First-principles data

Formula & Case & Functional & Remark & Length of the new As-Ge bond in the product [Å] & Length of the new H-Ge bond in the product [Å] \\
\hline
clean Si(001)-(2×1) & reaction AsH3(g) → AsH2* + H* (dissociative adsorption) at neighbouring atoms of two dimers in one row (bare Ge and bare Ge), 2.36 nm² cell & r²SCAN+rVV10 & a state with two lone dangling bonds may have a lower, spin-polarized form & 2.44 & 1.53 \\
clean Ge(001)-2×1, strained by −3.0% in its plane & reaction AsH3(g) → AsH2* + H* (dissociative adsorption) at the two atoms of one dimer (bare Ge and bare Ge), 2.41 nm² cell & r²SCAN+rVV10 & - & 2.44 & 1.54 \\